Q: What does HSE give for a substitutional Ge impurity at the Al site (Ge_Al) in AgAlS2 in P3m1 (dopant: Ge, 11.1%)?
A: The theoretical E_gap (HOMO-LUMO) is 0.000 eV.